K2Mn7Fe4O20(OH)2 (C2/m) by r2SCAN+U → largest site-resolved magnetic moment 3.91 μB, magnetization 0.34 T, energy gain of the FM state over the most stable alternative spin configuration -44 meV per magnetic atom